First-principles data

At the r2SCAN+rVV10 level, co-substituted antipolar Pbca-HfO2 with Al at a cation fraction of 6.25% and H at an anion fraction of 3.12% (zero stress, one Hf30Al2O62H2 special quasirandom structure (SQS)) (remark: not checked against measurements) shows a shortest lattice parameter of the pseudocubic cell of 4.973 angstrom, a length of the middle pseudocubic axis of 5.012 angstrom and a longest pseudocubic lattice parameter of 5.187 angstrom.
According to PBEsol, monoclinic P21/c ZrO2 co-doped with Zn (6.25%) and W (6.25%) on the cation sublattice (zero stress, one Zr28Zn2W2O64 special quasirandom structure (SQS)) (remark: not checked against measurements) has a shortest lattice parameter of the pseudocubic cell of 5.111 angstrom, a length of the middle pseudocubic axis of 5.190 angstrom and a longest pseudocubic lattice parameter of 5.279 angstrom.
According to r2SCAN, antipolar Pbca-ZrO2 with 6.25% of the host cations replaced by aluminum and 6.25% by tantalum (epitaxially strained to the (001) plane of the polar phase at +2% biaxial strain, in its own lowest-energy orientation, single Zr28Al2Ta2O64 SQS) (remark: not checked against measurements) has a shortest lattice parameter of the pseudocubic cell of 4.929 angstrom, a length of the middle pseudocubic axis of 5.131 angstrom and a longest pseudocubic lattice parameter of 5.401 angstrom.
At the r2SCAN level, antipolar orthorhombic ZrO2 (Pbca) with 3.12% N substitution on the anion sublattice and 1.56% compensating vacancies on the O sublattice (epitaxially constrained to the polar phase's 0% biaxially strained (111) plane, in its own most stable orientation, Zr32O61N2 cell) (remark: not checked against measurements) shows a shortest lattice parameter of the pseudocubic cell of 5.055 angstrom, a length of the middle pseudocubic axis of 5.126 angstrom and a longest pseudocubic lattice parameter of 5.270 angstrom.
According to HSE06, monoclinic (P21/c) HfO2 with Ga on 9.38% of the cation sites and V on 9.38% of the cation sites (stress-free, one quasi-random Hf26Ga3V3O64 cell) (remark: not checked against measurements) has a shortest lattice parameter of the pseudocubic cell of 5.078 angstrom, a length of the middle pseudocubic axis of 5.088 angstrom and a longest pseudocubic lattice parameter of 5.345 angstrom.
At the PBEsol level, antipolar Pbca-HfO2 with 3.12% of the host cations replaced by barium and 3.12% by molybdenum (zero stress, one Hf30BaMoO64 special quasirandom structure (SQS)) (remark: not checked against measurements) shows a shortest lattice parameter of the pseudocubic cell of 5.012 angstrom, a length of the middle pseudocubic axis of 5.068 angstrom and a longest pseudocubic lattice parameter of 5.232 angstrom.
At the r2SCAN level, monoclinic (P21/c) ZrO2 with Ca on 6.25% of the cation sites and compensating vacancies on 3.12% of the O sites (clamped to the polar phase's (001) plane at 0% biaxial strain, in its own lowest orientation, one quasi-random Zr30Ca2O62 cell) (remark: not checked against measurements) shows a shortest lattice parameter of the pseudocubic cell of 5.101 angstrom, a length of the middle pseudocubic axis of 5.239 angstrom and a longest pseudocubic lattice parameter of 5.364 angstrom.
At the r2SCAN level, polar orthorhombic (Pca21) HfO2 (εxx = εyy = +3% referred to the polar phase's (101) plane, this phase's own lowest-energy orientation) (remark: not checked against measurements) shows a shortest lattice parameter of the pseudocubic cell of 5.066 angstrom, a length of the middle pseudocubic axis of 5.181 angstrom and a longest pseudocubic lattice parameter of 5.278 angstrom.
At the LDA level, antipolar orthorhombic (Pbca) Hf0.5Zr0.5O2 with Sr on 6.25% of the cation sites and Nb on 12.5% of the cation sites (stress-free, one quasi-random Hf13Zr13Nb4Sr2O64 cell) (remark: not checked against measurements) shows a shortest lattice parameter of the pseudocubic cell of 4.981 angstrom, a length of the middle pseudocubic axis of 5.031 angstrom and a longest pseudocubic lattice parameter of 5.209 angstrom.
At the LDA level, polar orthorhombic (Pca21) Hf0.5Zr0.5O2 (clamped to the polar phase's (101) plane at -2% biaxial strain, in its own lowest orientation, one quasi-random Hf16Zr16O64 cell) (remark: not checked against measurements) shows a shortest lattice parameter of the pseudocubic cell of 4.897 angstrom, a length of the middle pseudocubic axis of 5.005 angstrom and a longest pseudocubic lattice parameter of 5.198 angstrom.
At the PBEsol level, monoclinic P21/c HfO2 with 1.56% anion-site C doping and 1.56% of O sites vacant for charge compensation (fully relaxed Hf32CO62 supercell) (remark: not checked against measurements) shows a shortest lattice parameter of the pseudocubic cell of 5.106 angstrom, a length of the middle pseudocubic axis of 5.175 angstrom and a longest pseudocubic lattice parameter of 5.286 angstrom.
According to LDA, antipolar orthorhombic (Pbca) HfO2 with Ho on 18.8% of the cation sites and compensating vacancies on 4.69% of the O sites (stress-free, one quasi-random Hf26Ho6O61 cell) (remark: not checked against measurements; a more distorted form of the stress-free antipolar phase is lower) has a shortest lattice parameter of the pseudocubic cell of 5.024 angstrom, a length of the middle pseudocubic axis of 5.071 angstrom and a longest pseudocubic lattice parameter of 5.193 angstrom.
According to r2SCAN+rVV10, polar orthorhombic (Pca21) HfO2 with La on 6.25% of the cation sites and compensating vacancies on 1.56% of the O sites (clamped to the polar phase's (001) plane at +3% biaxial strain, in its own lowest orientation, one quasi-random Hf30La2O63 cell) (remark: not checked against measurements) has a shortest lattice parameter of the pseudocubic cell of 4.964 angstrom, a length of the middle pseudocubic axis of 5.195 angstrom and a longest pseudocubic lattice parameter of 5.421 angstrom.
At the LDA level, tetragonal (P42/nmc) Hf0.5Zr0.5O2 doped with 12.5 at.% Ti (cation basis) (epitaxially strained to the (111) plane of the polar phase at -2% biaxial strain, in its own lowest-energy orientation, single Hf14Zr14Ti4O64 SQS) (remark: not checked against measurements; the tetragonal cell is distorted, and is tetragonal only on average) shows a shortest lattice parameter of the pseudocubic cell of 4.995 angstrom, a length of the middle pseudocubic axis of 5.005 angstrom and a longest pseudocubic lattice parameter of 5.128 angstrom.
At the LDA level, Pca2₁ ZrO2 with 12.5% Sc on cation sites, compensated by vacancies on 3.12% of O sites (epitaxially strained to the (001) plane of the polar phase at -2% biaxial strain, in its own lowest-energy orientation, single Zr28Sc4O62 SQS) (remark: not checked against measurements) shows a shortest lattice parameter of the pseudocubic cell of 4.924 angstrom, a length of the middle pseudocubic axis of 5.045 angstrom and a longest pseudocubic lattice parameter of 5.208 angstrom.
According to r2SCAN+rVV10, non-polar orthorhombic (Pbcn) HfO2 with uncompensated vacancies on 3.12% of the O sites (clamped to the polar phase's (001) plane at -2% biaxial strain, in its own lowest orientation, Hf32O62 cell) (remark: not checked against measurements) has a shortest lattice parameter of the pseudocubic cell of 4.915 angstrom, a length of the middle pseudocubic axis of 5.126 angstrom and a longest pseudocubic lattice parameter of 5.692 angstrom.